First-principles data

Sc2Co3In in P63/mmc / r²SCAN / density 6.63 g/cm³ / energy above competing phases 68 meV/atom / cohesive energy 4.36 eV/atom / states at Fermi level 0.50 per eV per atom
Ba2PbHfO6 in P4/mbm / HSE06 / calculated least direct gap 1.96 eV / density 8.39 g/cm³ / energy above competing phases 2 meV/atom
Fe4As3P2S3 in P1 / r²SCAN / magnetic moment 0.00 μB/atom
Ba4Ac2GeTe5 in P-3m1 / r²SCAN+rVV10 / magnetic moment 0.00 μB/atom
Li4Ir3Au9 in I4/mmm / r²SCAN / density 15.63 g/cm³ / energy above competing phases 163 meV/atom / cohesive energy 3.82 eV/atom / states at Fermi level 0.40 per eV per atom
Cs4Rb3Ni2F11 in I4mm / r²SCAN+U / largest atomic moment 1.74 μB / magnetisation 0.00 T
KFe2Te2 in Cmmm / r²SCAN / density 5.12 g/cm³ / energy above competing phases 45 meV/atom / cohesive energy 3.40 eV/atom
Cd2CrVO6 in P2_1/c / r²SCAN / volume 10.5 Å³/atom
Li3ZnInSi2 in Pmm2 / r²SCAN+rVV10 / density 3.73 g/cm³ / energy above competing phases 55 meV/atom / cohesive energy 2.91 eV/atom
Ti2MoAl in P4/mmm / GGA-PBE / magnetic moment 0.00 μB/atom
Rb2SiBr6 in Fm-3m / r²SCAN+rVV10 / magnetic moment 0.00 μB/atom
Sm(OH)Se·H2O in Cm / vdW-DF-cx (remark: 4f moments left out) / magnetic moment 0.00 μB/atom